Computed values

PBE gives Ti₂YAl₃O₉ in No. 65 a formation energy of -2.60 eV/atom. SevenNet-l3i5 (machine-learned potential) gives ordered LiTa₀.₅Nb₀.₅O₃ in No. 5 ((100) in-plane biaxial strain of -1%) an energy relative to the unstrained cell of 0.954 meV/atom and a mean in-plane stress, positive in tension of -1.225 GPa. GLLB-SC predicts that TiSi₂O₆ in No. 21 has a theoretical band gap of 6.82 eV. LDA gives ScPbPBr2 in P-6m2 (at 4.5 GPa) a theoretical band gap of 0.65 eV.